According to BLYP, AuPSr₂ (#160) has a Hill shear modulus of 15.49 GPa, a Young's modulus E in the Hill approximation of 39.97 GPa, an energy relative to the Fm-3m phase of -8.44 meV atom⁻¹, a Poisson's ratio from the Hill-averaged bulk and shear moduli of 0.290 and an aggregate compressional wave velocity VP of 3.242 km s⁻¹.